First-principles data

La on Ca's site in CaV2O6 (space group C2/m) was studied in r²SCAN with HSE06 band edges, where its zero-phonon line energy E_ZPL for capture of a hole by the defect with charge 0 equals 3.45 eV, its Franck-Condon shift d_FC for capture of a hole by a center of charge 0 equals 0.36 eV, its emission peak energy for radiative hole capture in charge state 0 equals 3.10 eV and its emission FWHM at room temperature for hole capture in charge state 0 equals 0.32 eV.
Ge on P's site in In4AsP3 (space group P-43m) was studied in hybrid DFT (HSE06), where its E_ZPL (electron capture, initial charge 0) equals 0.93 eV, its relaxation energy for electron capture in charge state 0 equals 0.25 eV, its average phonon energy for electron capture in charge state 0 equals 22 meV, its lower bound on the HR factor for electron capture at charge 0 equals 11.5, its classical barrier for nonradiative electron capture in the 0 charge state equals 0.46 eV and its luminescence peak if a centre of charge 0 captures an electron radiatively equals 0.68 eV.